Calculated properties

compound  system  method  remark  ²⁹Si isotropic hf coupling (A$_{xx}$ + A$_{yy}$ + A$_{zz}$)/3 [MHz]  anisotropic HF interaction constant b for ²⁹Si (defined by A∥ = a + 2b) [MHz]
elemental silicon-I  interstitial Y (Y$_{\mathrm{i}}$), charge +2, spin 1/2, about C3v symmetry, nucleus: Si with 4 Si at 2.35 to 2.36 Å, 6.11 Å from the atom with the most spin, mean of 6 alike  r²SCAN on HSE06 geometries  the isotropic part lacks core polarization  -9.34  -0.50